First-principles data

α-cristobalite SiO₂(101) slab bearing 4.9 single silanols (≡Si-OH) per square nanometer of surface, band of the torsion of OH bonded to Si (one mode per cell) at the reacting site before the step O-Mo(NMe2)3* → O-MoH(NMe2)2* + MeN=CH2 (earlier: Mo(NMe2)4 binds at O-H and loses NMe2 as HNMe2), A_cell = 1.6 nm² by rev-vdW-DF2 (remark: such values missed their lab check in r2SCAN+rVV10) => ν̃_harm 855 cm^-1